Simulation summary

* InBiO2 (P63/mmc), -3.6% biaxial strain in the (11-20) plane, other dimensions held: DFT (r2SCAN) mean distance to the nearest neighbour 2.182 Å, shortest distance from In to its first shell of neighbours 2.146 Å, longest distance from In to its first shell of neighbours 2.175 Å
* magnesium selenate (Cmcm), on the lattice of MgMoO4: DFT (r2SCAN) mean distance to the nearest neighbour 1.718 Å, mean distance from the Se site to its 4 nearest neighbours 1.656 Å